DFT results

With r2SCAN+rVV10, Reuss's bound at 300 K, we obtain for MgB4 (Pnma) a r2SCAN Reuss-averaged bulk modulus at 300 K of 156.1 GPa. Calculations on Al10Fe2Lu (Cmcm) with r2SCAN, from the optical spectrum yield a Drude plasma frequency of 2.00 eV. Calculations on AlInO3 (P6_3/mmc) with Boltzmann equation in r2SCAN yield a r2SCAN BTE coherent share of κ_lat at 300 K of 0.96 %, a highest-to-lowest directional ratio of lattice thermal conductivity κ_l at 300 K obtained by solving the BTE with r2SCAN force constants of 1.15, a lattice thermal conductivity along the least conductive direction at 300 K (BTE, r2SCAN) of 26.21 W/(m K), a mean relative spectral width of the phonon modes at 300 K from Boltzmann transport theory at the r²SCAN level of 1.04 % and a r²SCAN-calculated mean κ_ph at 300 K of 28.83 W/(m K). With r2SCAN+rVV10, we obtain for the monoclinic ScSr2SbO6 (10-1) surface a surface energy σ of 1.7 J/m^2. Calculations on CuLi3O3 (P4_2/mnm) with HSE06, without spin-orbit coupling yield a theoretical photodiode band gap of 2.89 eV. With r2SCAN with independent particles and HSE06's gap, we obtain for orthorhombic indium(III) molybdate an Abbe number (ν_d) of 29.7, a polarization anisotropy of the absorption onset of 0.03 eV, an independent-particle electronic dielectric constant of 3.29, a maximum theoretical power conversion efficiency (PCE) of a solar absorber layer 500 nm thick of 0.0 % and an optical absorption coefficient α at 589 nm of 0.00 per μm. Calculations on Mo2Ti3 (I4/mmm) with r2SCAN+rVV10, from the optical spectrum yield a Drude plasma frequency of 5.36 eV. With DFT (r2SCAN), we obtain for the delta-tantalum(III) nitride (100) surface a surface energy σ of 1.2 J/m^2. With DFT (r2SCAN), we obtain for CdCu2Sm2 (P4/mbm) a modulus of elasticity in shear of 18 GPa and a Young's modulus of 51 GPa. Calculations on kagome FeSn (P6/mmm) with time-dependent r2SCAN yield a main EELS peak energy (TDDFT) of 16.3 eV. Calculations on the (101) surface of YAu8Al4 (I4/mmm) with DFT (r2SCAN) yield a surface energy σ of 1.0 J/m^2. Calculations on Cr3Mn2O12 (P2_1/c) with r2SCAN+U yield a theoretical lowest direct bandgap of 1.15 eV. Calculations on monoclinic dibarium magnesium disilicate with r2SCAN+rVV10 yield a formation energy of -3.3 eV/atom. Calculations on MgHgS2 (P-4m2) with DFT (r2SCAN) yield a modulus of elasticity in shear of 17 GPa and a Young's modulus of 47 GPa. Calculations on the ThK5F9 (110) surface (Cmc2_1) with r2SCAN+rVV10 yield a surface energy σ of 0.5 J/m^2. Calculations on Be2MgTe3 (Cmc2_1) with DFT (r2SCAN) yield a mean atomic volume of 26 Å3/atom.